| Compound | Symmetry | System | Method | Result | experiment |
|---|---|---|---|---|---|
| Ba4BiAsO | I4mm | - | HSE06 | calculated min. direct gap 1.12 eV | - |
| Mn2Fe5 | P-1 | - | PBEsol+DMFT at 600 K with a fixed double counting, paramagnetic | energy gap from paramagnetic DMFT 0.0 eV; largest DMFT instantaneous on-site magnetic moment (z component) 3.39 Bohr magnetons; maximum single-axis long-lived local moment of the paramagnetic phase from DMFT 3.10 Bohr magnetons | - |
| Nb3MoRu | Cmcm | - | r2SCAN+rVV10 | net spin moment 0.00 μB per atom | - |
| schreibersite (Fe3P) | - | compare: elements | PBEsol | V_0 (PBEsol) 10.67 Å3/atom; PBEsol formation enthalpy ΔH_f at 0 K -0.412 eV atom⁻¹; maximum atomic moment m_max at the PBEsol level 2.05 Bohr magnetons | formation enthalpy -40 kcal/mol, or -0.434 eV/atom (298 K) |